Formula; Case; Method; Remark; Result
a-SiO2 with a surface OH coverage of 4.1 per nm²; "reaction O-H* + ZnEt2 → O-ZnEt* + C2H6 (ZnEt2 = diethylzinc) at a full inhibitor layer of (dimethylamino)trimethylsilane (bound by SiMe3(NMe2) + H* → SiC3H9* + C2H7N; 2.8 per nm²), 1.45 nm² supercell"; rev-vdW-DF2//r2SCAN+rVV10; "not checked against measurements; one patch of a glass that a learned potential made; the slab has a lower form"; "ETS − E(separated reactants) 0.73 eV; activation energy from the adsorbed state 1.19 eV; ΔEr for forming the adsorbed products from the non-interacting reactants -1.17 eV; overall reaction energy, separated reactants to separated products -0.95 eV"
bare Ru(0001); "reaction Ru(chd)(CO)3 → Ru(chd)(CO)2* + CO* (Ru(chd)(CO)3 = tricarbonyl(1,3-cyclohexadiene)ruthenium) at a full inhibitor layer of acetylacetone (enol) (bound by Hacac → C5H7O2* + ½ H2; 2.5 per nm²), 1.57 nm² cell"; rev-vdW-DF2//r2SCAN+rVV10; "not checked against measurements; the inhibitors move aside, over an unknown barrier; the top may be a constrained point on the way into the layer"; "ETS − E(separated reactants) 0.72 eV; ΔETS, inhibited minus uninhibited surface, each at its best site 4.16 eV"
bare W(110); "reaction Mo(NtBu)2(NMe2)2 → Mo(NtBu)(NMe2)2* + NtBu* (Mo(NtBu)2(NMe2)2 = bis(tert-butylimido)bis(dimethylamido)molybdenum) at a full inhibitor layer of butanal (bound by butanal → C4H7O* + ½ H2; 4.0 per nm²), less one molecule per cell,, 1.48 nm² cell"; optB88-vdW//r2SCAN+rVV10; "not checked against measurements; an unconfirmed saddle; its electronic state is in doubt"; "ETS − E(separated reactants) 1.19 eV; activation energy from the adsorbed state 2.46 eV; ΔETS, inhibited minus uninhibited surface, each at its best site 5.69 eV"
amorphous Si3N4 with surface densities of 4.3 NH2 and 4.3 NH per nm²; "reaction Ru(tmm)(CO)3 → Ru(tmm)(CO)2* + CO (Ru(tmm)(CO)3 = tricarbonyl(trimethylenemethane)ruthenium) at a full inhibitor layer of 2,2,6,6-tetramethyl-3,5-heptanedione (enol) (bound by Hthd + NH2* → C11H19O2* + NH3; 1.7 per nm²), 1.16 nm² supercell"; optB88-vdW//r2SCAN+rVV10; "not checked against measurements; from a constrained structure, not a true saddle; its edge-sharing tetrahedra may be unusually reactive; one patch of a glass that a learned potential made; the slab has a lower form"; "ETS − E(separated reactants) 4.53 eV; activation energy from the adsorbed state 5.21 eV; ΔETS, inhibited minus uninhibited surface, each at its best site 3.82 eV"